DFT results

amorphous InGaZnO4 of low density (5.24 g/cm³), O atom (bonded to 1 In, 1 Ga and 1 Zn; 2.86 Å from the defect) at an O vacancy holding one H (charge -1; as H on metal; the missing O was bonded to 2 Ga and 1 Zn; nearest metals Ga at 1.7 Å, Ga at 1.8 Å, Zn at 3.1 Å, Zn at 3.3 Å and In at 3.4 Å); r2SCAN meta-GGA (remark: such values missed their lab check; a learned potential made the glass; metals trap two of the electrons, and in HSE06 such forms are almost never as stable as charge +1); ¹⁷O quadrupole coupling constant (C_Q) 4.99 MHz; asymmetry parameter of the nuclear quadrupole interaction 0.39